Computed values

Task: estimate the r²SCAN result for RbK2Tl2In2I7 [I4/mmm].
Answer: ΔHf -1.09 eV per atom

Task: estimate the r2SCANh result for GaSiS3 [P1, no. 1].
Answer: atomic volume 22.9 Å³ per atom

Q: What does r²SCAN give for the (11-20) surface of Zr2GeSeS4 [R3m, no. 160]?
A: The surface energy per unit area is 0.73 J m⁻².

Task: estimate the r2SCAN+rVV10 result for the (0001) surface of Nb16Sn5C12 [P-6m2].
Answer: WF 5.05 eV

Task: estimate the r2SCAN, against HSE06's band edges result for S-site P (P_S) in DyAgS2 [R-3m, no. 166] (remark: 4f levels left out).
Answer: depth of the impurity acceptor level above the top of the valence band 1.19 eV and energy separation between the deepest defect level and the nearest band edge 1.19 eV

Task: estimate the r²SCAN result for NbW8 [I4/mmm].
Answer: ΔHf -0.03 eV per atom

Task: estimate the HSE06 result for Mg2Zn7InSbTeO16 [C2221].
Answer: mass density 5.86 g/cc

Task: estimate the the study of doping limits (r2SCAN, against HSE06's band edges) result for yttrium oxyselenide [P-3m1, no. 164].
Answer: EC − EF at the n-type doping limit -0.65 eV, p-type doping limit above the VBM -0.51 eV and minimum of the electron and hole doping limits -0.65 eV

Q: What does HSE06 give for K3NaSn4O6 [R3, no. 146]?
A: The calculated direct gap Eg^dir is 1.62 eV and the calculated Eg (with SOC) is 1.52 eV.

Q: What does r²SCAN give for the (1 0 0) surface of Ir5Si4 [P2/m, no. 10]?
A: The surface energy per unit area is 1.49 J m⁻².

Q: What does r2SCAN+U+rVV10 give for TiGe6NbMoF24 [P-1, no. 2]?
A: The incompressibility is 19 GPa.

Task: estimate the r²SCAN result for Mg6SiO8 [Fm-3m, no. 225].
Answer: mass density 3.50 g/cc, energy above the convex hull of competing phases 45 meV/atom and cohesion energy 5.49 eV per atom